{"formula": "NH2 adsorbed at the bare (100) facet of MgO", "case": "coverage 0.71 per nm², intact", "xc": "rev-vdW-DF2//r2SCAN+rVV10", "remark": "not checked against measurements", "adsorption energy E_ads (negative = exothermic) [eV]": -0.72}
{"formula": "RhF3 on the mixed aluminum/rhodium-terminated RhAl (110) surface", "xc": "RPBE//rev-vdW-DF2", "remark": "the same calculation in rev-vdW-DF2 missed its lab check; some starts fell apart, so it may be short-lived", "E_ads (negative if bound) [eV]": -3.91, "formation energy relative to Rh(s), HF(g) and H2(g) [eV]": 0.33}
{"formula": "GeH4 on Si-CH3-terminated α-cristobalite SiO2(101) (4.9 Si-CH3 per nm²)", "case": "coverage 0.61 per nm², intact", "xc": "RPBE-D3//r2SCAN+rVV10", "remark": "not checked against measurements", "adsorption energy E_ads (negative = exothermic) [eV]": -0.19}
{"formula": "NH3 on the bare (110) surface of rutile SnO2", "case": "coverage 0.78 per nm², intact", "xc": "rev-vdW-DF2//r2SCAN+rVV10", "remark": "depends on the slab's thickness", "adsorption energy E_ads (negative = exothermic) [eV]": -1.74}